copper [Fm-3m], ordered alloy with Mn substituting for 1 of 16 Cu atoms, neutral Im-3m Cu15Mn cell, [110] uniaxial tensile loading, all other stresses relaxed to zero
functional: r²SCAN
distance between the Cu-Cu neighbours that the load stretches most (at 7.5% tensile strain): 2.746 Å
distance between the Cu-Cu neighbours that the load stretches most (at 8.1% tensile strain): 2.767 Å
distance between the Cu-Cu neighbours that the load stretches most (at 8.8% tensile strain): 2.785 Å
distance between the Cu-Cu neighbours that the load stretches most (at 10% tensile strain): 2.825 Å